Calculated properties

crystal	space group	case	theory	remark	result
3R delafossite YCuO2	-	-1% biaxial strain parallel to (11-20)	r2SCAN meta-GGA	-	relative change in the (11-20) interplanar spacing 0.871 %
Ni4Ga4SiGe	C2/m	-	HSE06 hybrid DFT	-	DOS within ~0.4 eV of E_F 0.208 states/eV per atom; mixing energy relative to Ni2Ga2Ge and Ni2Ga2Si in the P-3m1 structure 0.755 meV per atom
NbMo2CrO6	R3	on the lattice of VMo2CrO6	vdW-DF-cx	doubtful	DOS within ~0.2 eV of E_F 0.379 states/eV per atom; spin polarization ratio near the Fermi energy -11.19 %; largest single-site spin moment (m_max) 1.095 μ_B
Zn2Cd4SeTe5	P3m1	-3% biaxial strain parallel to (0001)	HSE06 hybrid DFT	-	calculated minimum direct energy gap 1.311 eV; elastic strain energy 15.15 meV per atom; average in-plane normal stress (+ tensile, − compressive) -2.596 GPa
Ba2ZnF6	P-3m1	-	r2SCAN meta-GGA	-	lowest zone-center optical phonon frequency (negative if imaginary) -30.78 1/cm; average electronic part of the relative permittivity 2.574; polarization-averaged long-wavelength refractive index 1.604; double refraction (n_e − n_o) -0.002
MgAl2Se4	I-42m	-	DFT-LDA	-	electron band mass 0.18 mₑ
AlBN2	P3m1	-0.5% biaxial strain parallel to (0001)	HSE06+BSE	-	real part of the complex refractive index at 589 nm with excitonic effects 2.267
Au2Ga2Se3S	Pm	-	rVV10	-	bulk modulus B 28 GPa